r²SCAN gives the (102) surface of Rh5Cu (P4/mmm) a surface energy of 2.31 J/m2.
r²SCAN gives the (100) surface of Ti4P3 (I-43d) a surface energy of 1.55 J/m2.
r²SCAN gives the (100) surface of Zn4PS2I (I-4) a surface energy of 0.75 J/m2.
r²SCAN gives the (111) surface of HfMo7 (Im-3m) a surface energy of 3.07 J/m2.
r²SCAN gives the (10-17) surface of NaNbN2 (R-3m) a surface energy of 0.92 J/m2.
r²SCAN predicts that the (211) surface of TaAu12 (Im-3) has a surface energy of 1.01 J/m2.
r²SCAN predicts that the (-112) surface of Bi8In3IrTa3AsO28 (P1) (remark: may be polar) has a surface energy of 0.83 J/m2.
r²SCAN+rVV10 gives the (0001) surface of Li7MgBi (P3m1) a surface energy of 0.58 J/m2.